Calculated properties

CsRb2Ag3AsP (R3m)
functional: PBEsol
remark: doubtful
mean electronic relative permittivity: 7.587
long-wavelength refractive index (mean over directions): 2.754

Ti2MoAl5 (P4/mmm), V_Mo^{0}, 32 atoms per supercell, pure elements as reference
functional: PET-OMat-S (machine-learned potential)
defect formation energy: 0.4 eV

Ga7P3Sb4 (Cm), Cd substituting for Ga (site 1 of 7), 1 in 21
functional: HSE06
remark: doubtful: it includes the strain energy of another functional's geometry
substitution energy: 0.9 eV

GeSeTe (Pmm2), 2D sheet, N = 3 layers
functional: r2SCAN+rVV10
calculated band gap: 0.0 eV

FeCoAl12 (Amm2)
functional: PBEsol
density of states within about 0.4 eV of the Fermi level: 0.393 states/eV per atom

Co3RhSb8 (P1)
functional: PET-OMat-S (machine-learned potential)
shear modulus (Hill average): 54.79 GPa
Young's modulus (Hill average): 138.9 GPa
highest zone-centre vibration of the computed cell: 251.3 cm⁻¹
energy of mixing from RhSb2 and CoSb2 in the P21/c structure: 3.813 meV/atom
Poisson's ratio (Hill average): 0.268
longitudinal speed of sound in a polycrystal: 4.570 km/s

cubic SnO2 (Pa-3), W_Sn, substitution level 1/8
functional: r2SCAN
lattice constant a: 5.119 Å
mean distance from the doped site to its 6 nearest neighbours: 2.020 Å
change in volume per atom: 0.576 %

La4Sb3O4 (C2), neutral O vacancy (site 2 of 3), 33-atom cell
functional: HISS
density of states within about 0.4 eV of the Fermi level: 0.176 states/eV per atom

Sc2Rh4Cu2B (I4/mmm), C substituting for B, 1 in 4
functional: HSE06
substitution energy: 1.3 eV

La8Al2Sb2Se3S (C2/m)
functional: HSE06
density of states within about 0.4 eV of the Fermi level: 0.365 states/eV per atom
energy of mixing from La4AlSbSe2 and La4AlSbS2 in the P2/m structure: 1.047 meV/atom

Cu2ZrS3 (P21/m), 2D sheet, 1 ML
functional: HISS
electron affinity: 4.4 eV

SnS (P212121), (010) slab, 14.8 Å thick film
functional: HISS
electron affinity: 3.7 eV
observed: SnS (Pnma): electron affinity = 3.65 eV (single crystal, 300 K, XPS and IPES)

FeWO4Cl (P4/nmm)
functional: vdW-DF-cx
remark: not the ground state
largest spin moment on one atom: 3.950 μB

MnFe4Ni (Amm2), (010) slab, 8.5 Å thick film
functional: r2SCAN
density of states within about 0.2 eV of the Fermi level: 0.697 states/eV per atom
spin polarisation near the Fermi level: -58.81 %
largest spin moment on one atom: 4.146 μB

MnPtAl (P63/mmc), (11-20) slab, 8.6 Å thick film
functional: BEEF-vdW
work function: 4.9 eV

Ga3B2NP4 (R3m), (11-20) slab, 5.2 Å thick film
functional: r2SCAN
ionization energy: 5.4 eV

ordered Rb0.5K0.5C (Pnma), (010) slab, 8.6 Å thick film
functional: HSE06
mean distance to the nearest neighbour: 2.091 Å
distance between the film's outermost nuclei: 5.967 Å
shortest distance between two atoms: 1.256 Å

CuIn3 (P21/m), (010) slab, 7.9 Å thick film
functional: r2SCAN
work function: 3.9 eV

Al4HfZr2C6 (R-3m), Zr_i^{0}, 52 atoms per supercell, pure elements as reference
functional: optPBE-vdW
remark: doubtful: it includes the strain energy of another functional's geometry
defect formation energy: 1.9 eV

Mg2HfIn (P4/mmm), W_Hf, substitution level 1/8
functional: HSE06
density of states within about 0.4 eV of the Fermi level: 0.333 states/eV per atom

In2ScAg2Pd (I4/mmm)
functional: HSE06
remark: doubtful: it includes the strain energy of another functional's geometry
energy of mixing from In2ScPd3 and In2ScAg3 in the P4/mmm structure: -22.08 meV/atom

Mg2Sc2Au2AgZn (P-4m2), neutral Mg vacancy, 32-atom cell
functional: r2SCAN+SOC
density of states within about 0.4 eV of the Fermi level: 0.515 states/eV per atom

HfV2P (Cmcm), (100) slab, 8.3 Å thick film
functional: r2SCAN
work function: 3.5 eV

La8PdSn2 (C2/m), (001) slab, 19.3 Å thick film
functional: HSE06
remark: doubtful: it includes the strain energy of another functional's geometry
surface energy: 0.9 J/m2

NbPd2 (Immm), (010) surface, 5.9 Å film
functional: HSE03
work function: 4.1 eV

MoCo8 (I4/mmm)
functional: r2SCAN
net moment: 1.5 μB/atom

SrPd2In (R-3m), V_Pd^{0}, 32 atoms per supercell, pure elements as reference
functional: PET-MAD-S 1.6 (machine-learned potential)
defect formation energy: 1.0 eV

Ti5Se4 (I4/m), (001) slab, 3.4 Å thick film
functional: LDA
remark: doubtful: it includes the strain energy of another functional's geometry
surface energy: 1.5 J/m2

hexagonal ZrO (P-62m), (10-10) surface, 16.7 Å film
functional: optB86b-vdW
calculated band gap: 0.0 eV

Na3Sr3Sb2Bi (P-62m), (10-10) surface, 21.3 Å film
functional: r2SCAN+D4
calculated smallest direct gap: 0.813 eV

MgHf3N (Cmcm)
functional: PET-OMAD-S (machine-learned potential)
remark: without LO-TO splitting
top optical phonon: 565 cm-1

Zn2TiO4 (Fd-3m), neutral Ti-on-Zn antisite, 28-atom cell, from the pure elements
functional: LDA
remark: doubtful: it includes the strain energy of another functional's geometry
defect formation energy: -1.7 eV